compound; system; method; r(C–Li) for the newly formed bond, product [Å]
LiF(100) surface; ligand transfer F* + AlCl(CH3)2 → CH3* + AlFCl(CH3), which hands CH3 to a top Li atom (originally bonded to 5 F), 1.18 nm² cell; r²SCAN+rVV10; 2.34